DFT results

When IrCoCaGe₂ (I4̄m2, #119) is calculated with DFT (r2SCAN), the resistivity–mean free path product along the worst axis is 23.5 ×10⁻¹⁶ Ω m².
When Ga₃Zn₄Sr₂Ge (P4̄m2, #115) is calculated with DFT (r2SCAN), the resistivity–mean free path product along the worst axis is 25.6 ×10⁻¹⁶ Ω m².
When Sb₃O₂S₂ (C2/m, #12) is calculated with r²SCAN+rVV10, the resistivity–mean free path product along the worst axis is 64.0 ×10⁻¹⁶ Ω m².
We ran DFT (r2SCAN) on Pt₅SrP₂ (Immm, #71) and found that its resistivity–mean free path product along the worst axis is 21.7 ×10⁻¹⁶ Ω m².
We ran DFT (r2SCAN) on Cr₅WV₄ (P4/mmm, #123) and found that its resistivity–mean free path product along the worst axis is 23.8 ×10⁻¹⁶ Ω m².
When BiNbTi₂ (P4/mmm, #123) is calculated with DFT (r2SCAN), the resistivity–mean free path product along the worst axis is 17.1 ×10⁻¹⁶ Ω m².
We ran r²SCAN+rVV10 on Bi₂MoS (C2/m, #12) and found that its resistivity–mean free path product along the worst axis is 202 ×10⁻¹⁶ Ω m².
We ran DFT (r2SCAN) on ZnPd₂Y₈ (C2/m, #12) and found that its resistivity–mean free path product along the worst axis is 32.8 ×10⁻¹⁶ Ω m² and its charge-current spin polarization P_j is -2 %.
When Sn₂CuBa (Cmcm, #63) is calculated with DFT (r2SCAN), the resistivity–mean free path product along the worst axis is 42.9 ×10⁻¹⁶ Ω m².
We ran DFT (r2SCAN) on GaZrSc₂ (P4/mmm, #123) and found that its resistivity–mean free path product along the worst axis is 15.4 ×10⁻¹⁶ Ω m² and its charge-current spin polarization P_j is 9 %.
When Zn₂ZrCa (P4/mmm, #123) is calculated with DFT (r2SCAN), the resistivity–mean free path product along the worst axis is 43.1 ×10⁻¹⁶ Ω m².
We ran DFT (r2SCAN) on SnGa₉In₂ (P4/mmm, #123) and found that its resistivity–mean free path product along the worst axis is 7.81 ×10⁻¹⁶ Ω m².
We ran DFT (r2SCAN) on CuPdNiTi (I4̄m2, #119) and found that its resistivity–mean free path product along the worst axis is 15.9 ×10⁻¹⁶ Ω m².
When Ag₄PdBa₇ (Cm, #8) is calculated with DFT (r2SCAN), the resistivity–mean free path product along the worst axis is 49.3 ×10⁻¹⁶ Ω m².
We ran r²SCAN+U on CaFeO3 (Pnma) and found that its resistivity–mean free path product along the worst axis is 36.6 ×10⁻¹⁶ Ω m² and its charge-current spin polarization P_j is 100 %.
We ran DFT (r2SCAN) on Au₄MgCa₂Sr (R3̄m, #166) and found that its resistivity–mean free path product along the worst axis is 19.0 ×10⁻¹⁶ Ω m².
When Y5GeS4 (I4/m) is calculated with DFT (r2SCAN), the resistivity–mean free path product along the worst axis is 18.2 ×10⁻¹⁶ Ω m².
When Al₅Zr₃ (Cmcm, #63) is calculated with DFT (r2SCAN), the resistivity–mean free path product along the worst axis is 29.6 ×10⁻¹⁶ Ω m².
We ran DFT (r2SCAN) on BaSrZn5 (Pnma) and found that its resistivity–mean free path product along the worst axis is 48.3 ×10⁻¹⁶ Ω m².
We ran DFT (r2SCAN) on VTiC (Pnma, #62) and found that its resistivity–mean free path product along the worst axis is 30.0 ×10⁻¹⁶ Ω m².
We ran DFT (r2SCAN) on Pt₂Pd₄B (Fddd, #70) and found that its resistivity–mean free path product along the worst axis is 10.0 ×10⁻¹⁶ Ω m².
When SnRh₅Ti₂ (Pbam, #55) is calculated with DFT (r2SCAN), the resistivity–mean free path product along the worst axis is 46.5 ×10⁻¹⁶ Ω m².
When Hf3Zr2Sn (Cmmm) is calculated with DFT (r2SCAN), the resistivity–mean free path product along the worst axis is 32.3 ×10⁻¹⁶ Ω m².
When SnYSr₂O₆ (P2₁/c, #14) is calculated with DFT (r2SCAN), the resistivity–mean free path product along the worst axis is 122 ×10⁻¹⁶ Ω m² and the charge-current spin polarization P_j is -100 %.